First-principles data

DFT-HSE06 predicts that orthorhombic TaNb₅W₄Mo₄ intermetallic [Amm2, No. 38] has a calculated band-gap energy of 0.0 eV.
MS0 gives the (100) surface of ScRuCoP2 [I-4m2] (7.6 Å film) an average DOS within approximately ±0.2 eV of the Fermi level of 0.570 states/eV per atom.